DFT results

[r2SCAN] Zr2Ir (space group I4/mcm, tetragonal), (301) face: surface energy = 2.04 J/m2
[PBEsol] AcNi2As2 (space group Pnma, orthorhombic), (010) face, NM calculation: surface energy = 1.19 J/m2